[DFT (LDA)] Cr12Sn3Si in Fm-3, no. 202 (remark: doubtful: it includes the strain energy of another functional's geometry): energy of mixing ΔE_mix (reference states: Cr3Si and Cr3Sn, both in space group Pm-3n) = 0.812 meV per atom